We ran r2SCAN on interstitial C at the Σ5 (210)[001] symmetric tilt grain boundary in CsCl-type RuAl (one solute atom per 1.19 nm²) (remark: not checked against measurements; the host has moments that may be an artifact) and found that its Rice-Wang change in the work of separation per solute atom (negative if embrittling) (solute left where the cleavage finds it) is -0.56 eV, its change in the work of separation per area (solute left where the cleavage finds it) is -0.08 J/m² and its free-surface segregation energy from an interstitial site in bulk RuAl (negative if bound) (solute left where the cleavage finds it) is -1.17 eV.
We ran PBEsol on Mn at the coincidence interface of Ru(0001) with Ti-terminated TiN(111) (one solute atom per 1.01 nm², matched at 16:13 surface cells, rotated by 13.9°, TiN strained by 0.3% and 0.3%) (remark: the same calculation in r2SCAN missed its lab check; an idealized interface, with no sites tried inside the TiN; the conductor would break within itself first) and found that its Rice-Wang change in the work of separation per solute atom (negative if embrittling) (solute on the TiN fracture surface) is 1.17 eV.
When the As_Si substitutional defect at the coincidence-site-lattice interface of Si-terminated CoSi2(111) and Ti(0001) (one solute atom per 0.86 nm², matched at 7:12 surface cells, rotated by 10.9°, Ti strained by -2.2% and -2.2%) is calculated with PBEsol (remark: the same calculation in r2SCAN missed its lab check; an idealized interface, with no sites tried inside the Ti; the partner has distorted; the fracture surfaces are metastable; the interface was relaxed in a higher electronic state; the conductor would break within itself first), the Rice-Wang change in the work of separation per solute atom (negative if embrittling) (solute on the Ti fracture surface) is -0.86 eV.
We ran PBEsol on interstitial C at the metastable form of the coincidence interface of Al-terminated θ-CuAl2(001) with N-terminated WC-type TaN(0001) (one solute atom per 1.08 nm², matched at 3:15 surface cells, rotated by 15°, TaN strained by 0.1% and -3.7%) (remark: the same calculation in r2SCAN missed its lab check; an idealized interface, with no sites tried inside the TaN; the clean interface may be only metastable; a lower structure may exist; the fracture surfaces are metastable; a lower, rearranged form isn't counted; the conductor would break within itself first) and found that its Rice-Wang change in the work of separation per solute atom (negative if embrittling) (solute on the CuAl2 fracture surface) is -0.13 eV.
We ran rev-vdW-DF2 on S substituting for Ni at the coincidence interface of Pnma NiSi(010) with two sheets of graphene (one solute atom per 1.13 nm², matched at 4:21 surface cells, rotated by 12.6°, graphene strained by 2.4% and 1%) (remark: the same calculation in r2SCAN missed its lab check; an idealized interface, with no sites tried inside the graphene) and found that its Rice-Wang change in the work of separation per solute atom (negative if embrittling) (solute on the NiSi fracture surface) is -0.49 eV.
When Cl segregant at the coincidence interface between Ir(111) and β-Si3N4(0001) (one solute atom per 1.60 nm², matched at 25:3 surface cells, rotated by 30°, Si3N4 strained by 3.2% and 3.2%) is calculated with PBEsol (remark: the same calculation in r2SCAN missed its lab check; an idealized interface, with no sites tried inside the Si3N4), the Rice-Wang change in the work of separation per solute atom (negative if embrittling) (solute on the Ir fracture surface) is -1.75 eV.
We ran PBEsol on Zn-doped Σ9 (221)[1-10] symmetric tilt grain boundary of fcc Cu (one solute atom per 0.77 nm²) (remark: only its sign in r2SCAN was checked against measurements) and found that its Rice-Wang change in the work of separation per solute atom (negative if embrittling) (solute at its most stable site on either fracture surface) is -0.24 eV.
When Al substituting for Ni at the (110) twin boundary in MnP-type NiSi (one solute atom per 0.68 nm²) is calculated with r2SCAN (remark: not checked against measurements; the fracture surfaces are metastable; a lower, rearranged form isn't counted), the Rice-Wang change in the work of separation per solute atom (negative if embrittling) (solute at its most stable site on either fracture surface) is -1.71 eV, the change in the work of separation per area (solute at its most stable site on either fracture surface) is -0.40 J/m² and the free-surface segregation energy from a substitutional site in bulk NiSi (negative if bound) (solute at its most stable site on either fracture surface) is -2.37 eV.
We ran r2SCAN on interstitial hydrogen at the coincidence interface joining Si-terminated CoSi2(111) and Ta-terminated WC-type TaN(0001) (one solute atom per 0.86 nm², matched at 7:12 surface cells, rotated by 10.9°, TaN strained by -2.2% and -2.2%) (remark: this method missed its lab check; an idealized interface, with no sites tried inside the TaN; the conductor would break within itself first) and found that its Rice-Wang change in the work of separation per solute atom (negative if embrittling) (solute on the CoSi2 fracture surface) is -0.18 eV and its change in the work of separation per area (solute on the CoSi2 fracture surface) is -0.03 J/m².
When hydrogen at the coincidence-lattice interface of iridium (111) with the titanium-terminated (111) face of TiN (one solute atom per 1.02 nm², matched at 16:13 surface cells, rotated by 13.9°, TiN strained by 0.8% and 0.8%) is calculated with RPBE (remark: the same calculation in r2SCAN missed its lab check; an idealized interface, with no sites tried inside the TiN; the conductor would break within itself first), the Rice-Wang change in the work of separation per solute atom (negative if embrittling) (solute on the Ir fracture surface) is -0.77 eV.
When Ru impurity at the Σ9 (114)[1-10] symmetric tilt grain boundary in body-centered cubic Mo (one solute atom per 0.84 nm²) is calculated with RPBE (remark: only its sign in r2SCAN was checked against measurements), the Rice-Wang change in the work of separation per solute atom (negative if embrittling) (solute at its most stable site on either fracture surface) is 0.09 eV.
When interfacial Cl at coincident Mo(110)/w-AlN(000-1) (N-terminated) (one solute atom per 0.84 nm², matched at 6:5 surface cells, rotated by 19.5°, AlN strained by 1.4% and -0.6%) is calculated with PBEsol (remark: the same calculation in r2SCAN missed its lab check; an idealized interface, with no sites tried inside the AlN), the Rice-Wang change in the work of separation per solute atom (negative if embrittling) (solute on the Mo fracture surface) is -3.22 eV.
When Bi segregant at the coincidence interface between Cu(111) and β-Si3N4(0001) (one solute atom per 0.50 nm², matched at 9:1 surface cells, rotated by 0°, Si3N4 strained by -0.3% and -0.3%) is calculated with r2SCAN (remark: this method missed its lab check; an idealized interface, with no sites tried inside the Si3N4; the conductor would break within itself first; the fracture surfaces are metastable; includes a transfer of charge that parted faces wouldn't have), the Rice-Wang change in the work of separation per solute atom (negative if embrittling) (solute on the Si3N4 fracture surface) is -1.20 eV and the change in the work of separation per area (solute on the Si3N4 fracture surface) is -0.39 J/m².
When interstitial O at the coincidence interface of B20 CoSi(001) with Ti-terminated TiN(111) (one solute atom per 1.15 nm², matched at 6:15 surface cells, rotated by 0°, TiN strained by 1.5% and -2.4%) is calculated with r2SCAN (remark: this method missed its lab check; an idealized interface, with no sites tried inside the TiN; may not be fully relaxed; the host has moments that may be an artifact; the interface was relaxed in a higher electronic state; the conductor would break within itself first), the Rice-Wang change in the work of separation per solute atom (negative if embrittling) (solute on the TiN fracture surface) is -2.70 eV and the change in the work of separation per area (solute on the TiN fracture surface) is -0.38 J/m².
When S substituting for Si at the coincidence interface of C54 TiSi2(001) with bcc Ta(110) (one solute atom per 1.18 nm², matched at 6:15 surface cells, rotated by 10.7°, Ta strained by 1.6% and 0.2%, with a the shortest axis and c the longest) is calculated with RPBE (remark: the same calculation in r2SCAN missed its lab check; an idealized interface, with no sites tried inside the Ta; the conductor would break within itself first), the Rice-Wang change in the work of separation per solute atom (negative if embrittling) (solute on the TiSi2 fracture surface) is -0.95 eV.
When Co at the Mo/TiN coincidence phase boundary, (110) plane of Mo against the Ti-terminated (111) plane of TiN (one solute atom per 0.98 nm², matched at 14:13 surface cells, rotated by 0.8°, TiN strained by 0.2% and -2.7%) is calculated with RPBE (remark: the same calculation in r2SCAN missed its lab check; an idealized interface, with no sites tried inside the TiN), the Rice-Wang change in the work of separation per solute atom (negative if embrittling) (solute on the TiN fracture surface) is 0.03 eV.